Computed values

Crystal & Symmetry & Theory & Volume [Å³ per atom] \\
\hline
CsCoFe2Cl8 & P-1 & r²SCAN+U+rVV10 & 27.2 \\